At the HSE06 level, the (100) surface of Nb6MoRu [I4/mmm] (4.5 Å film) shows a WF of 4.35 eV.
According to GAM, Hf incorporated on the Y sublattice in LaYSeS [R3m, no. 160] (substitution level 1/7) has a near-Fermi-level density of states (DOS, window half-width ≈ 0.4 eV) of 0.728 states/eV per atom.
At the r²SCAN level, the (100) facet of CaRhBi intermetallic [Pnma, no. 62] (7.3 Å thick film) shows an E_surf of 0.79 J m-2.
At the r²SCAN level, Bi incorporated on the Zr sublattice in Pb3Zr2TiO9 (lead zirconium titanium oxide) [Cm, no. 8] (substitution level 1/6) shows an a-axis lattice constant of 5.767 Å, a b lattice parameter of 17.38 Å, a c-axis lattice parameter of 4.269 Å, an average bond length at the dopant site (6 nearest neighbors) of 2.216 Å and a volumetric strain based on volume per atom of 1.624 %.
According to r²SCAN, Ca2CuFeO3Se [P4/nmm, no. 129] has an enthalpy of formation of -2.04 eV/atom.
At the vdW-DF2 level, Mo incorporated on the Si sublattice in SiC2N4 [Pn-3m, no. 224] (substitution level 1/8) (remark: doubtful: it includes the strain energy of another functional's geometry) shows a substitutional energy of 2.61 eV.
According to LDA, a neutral Ga-on-Rh antisite in RhCoZnGa [F-43m] (32-atom cell, from the pure elements) (remark: doubtful: it includes the strain energy of another functional's geometry) has an E_form of 1.36 eV.
At the r²SCAN level, Ru2RhAl3 [P-3m1] shows an a-axis lattice constant of 4.213 Å, a c-axis lattice parameter of 5.156 Å, a density ρ of 8.085 g cm⁻³, a mean nearest-neighbour (NN) spacing of 2.574 Å and a minimum atomic pair distance r_min of 2.572 Å.